{"formula": "polar orthorhombic (Pca21) HfO2 with Gd on 6.25% of the cation sites and compensating vacancies on 1.56% of the O sites", "case": "(111) film at +3% biaxial strain, one quasi-random Hf30Gd2O63 cell, uniform polarization reversal with oxygen crossing the cation planes, through Pbcm", "xc": "r²SCAN", "remark": "the same calculation in r2SCAN+rVV10 missed its lab check; real films switch at far lower fields", "intrinsic coercive field from max. dE/dP along the path, forward switching [MV/cm]": 20.5, "backward-switching intrinsic E_c, from the steepest gradient of the energy–polarization path [MV/cm]": 19.2}
{"formula": "(1̄11) facet of monoclinic HfO₂, bare before replacement of O by 2 Cl at 5.3 nm⁻²", "case": "recoil ejection of HfCl2 from the surface, kick along the outward normal to the group HfCl2 as a whole with ligands that it shared with its neighbours, which has 4 Hf-O and 2 Cl-Hf bonds to the surface and whose Hf lies 5.73 Å below the highest atom, 1.31 nm² cell at 0 K, one trajectory after a recoil of 19.99 eV, the departing fragment being the kicked atoms with any ligands that hung on them, less any that have broken away", "xc": "r²SCAN molecular dynamics", "remark": "may be off, as the trajectory didn't conserve energy well", "drag-back force on the escaping fragment at 363.38 fs [eV/Å]": 2.39, "drag-back force on the escaping fragment at 404.12 fs [eV/Å]": -1.12, "drag-back force on the escaping fragment at 448.19 fs [eV/Å]": -0.45, "drag-back force on the escaping fragment at 492.64 fs [eV/Å]": -1.29}